Calculated properties

| formula | space group | theory | result |
|---|---|---|---|
| Y2Se3 | Immm | r2SCAN+rVV10 | calculated smallest direct band-gap energy E_g,dir 2.23 eV |
| CsAg₂VSe₂S₂ | P2 | DFT (r2SCAN) | net spin moment 0.0 μB per atom |